Calculated properties

At the r²SCAN with HSE06 band edges level, a Cu-on-Pb substitution in O6 Pb2 Ti1 Zr1 [R3m] (Wyckoff 3a site, 9-fold coordinated by O, mean neighbour distance 2.77 Å) (remark: a charge may not be stable; a lower state may be missing; the carriers may be the host's own; a further charge may be stable; this method missed its lab check) shows a lower limit of the stable charge states of -3 e.